First-principles data

| Compound | Symmetry | Method | Result |
|---|---|---|---|
| C15H16ClCuN3O2 | P-1 | r2SCAN+rVV10 | spontaneous magnetization 0.033 T |
| SnNi5Lu | Pnma | r2SCAN | spontaneous magnetization 0.14 T; spin polarization P at the Fermi energy -22 % |
| UNaK2Br8 | P2/m | r2SCAN+U | spontaneous magnetization 0.025 T |
| K2EuI4 | Pbam | r2SCAN+rVV10 | spontaneous magnetization 0.27 T |
| ScFe5 | F-43m | r2SCAN | spontaneous magnetization 1.68 T; spin polarization P at the Fermi energy 25 % |
| YCe3Cs4Se8 | R-3m | r2SCAN+rVV10 | spontaneous magnetization 0.021 T |
| CsMgTiF6 | Imma | r2SCAN+U | spontaneous magnetization 0.082 T |
| PuAgTlBr6 | P-31c | r2SCAN+U | spontaneous magnetization 0.14 T |
| Cr4GaMnS8 | F-43m | r2SCAN | spontaneous magnetization 0.35 T; spin polarization P at the Fermi energy 78 % |
| Al7Ru5Sc6 | P63/mcm | r2SCAN | spontaneous magnetization 0.018 T; spin polarization P at the Fermi energy 2 % |
| Co5B2P | I4/mcm | r2SCAN | spontaneous magnetization 0.92 T; spin polarization P at the Fermi energy -26 % |
| GaFe7 | I4/mmm | r2SCAN | spontaneous magnetization 2.18 T; spin polarization P at the Fermi energy -35 % |